Crystal, Case, Functional, Remark, Result
M-phase (P21/c) HfO₂ (001) film with 6 layers of metal ions and vacuum on both sides, "p(2×1), clean surfaces, 1 Ce on Hf sites per 53 Å², dopants one cation layer below the surface", r2SCAN+rVV10, not checked against measurements, "solution energy per Ce from fluorite-type (C1) CeO₂, precipitating monoclinic HfO₂ 0.740 eV per Ce; change in the vacuum level difference across the slab relative to the undoped slab (surface closer to the dopants minus surface farther away) -0.02 eV"
a free-standing (101) film of 6 cation layers cut from anatase (I41/amd) TiO2, "2×1 cell, bare, doped with 1 Ce for Ti per 39 Å² cell, dopants in the middle layers", LDA on r2SCAN+rVV10 geometries, not checked against measurements, solution energy (taking up fluorite CeO2 and giving off rutile TiO2) 1.937 eV per Ce; magnitude of the doping-induced change in the vacuum-level step 0.03 eV